DFT results

Task: estimate the SevenNet-0 (machine-learned potential) result for Ag4BrCl3 (Pm-3m).
Answer: mixing energy relative to AgBr and AgCl in the Fm-3m structure 0.984 meV per atom